r2SCAN-D4//ωB97X-D3(BJ) gives the gas-phase dissociative ionization e⁻ + NbCl5(PMe3) → NbCl5 + PMe3⁺ + 2 e⁻ (remark: not checked against measurements) a reaction threshold energy from thermochemistry at 0 K of 8.78 eV.
r²SCAN gives a pair made of a B atom occupying a Si lattice site and the Cu interstitial in quartz (silicon dioxide) [P3_221] (charge 0, atom: O with 1 B at 1.52 Å, 1 Si at 1.62 Å and 1 Cu at 2.04 Å, 1.5 Å from the defect) a ground-state q_Bader(O) of -1.58 e and a Δq_Bader(O) relative to the pristine bulk of 0.05 e.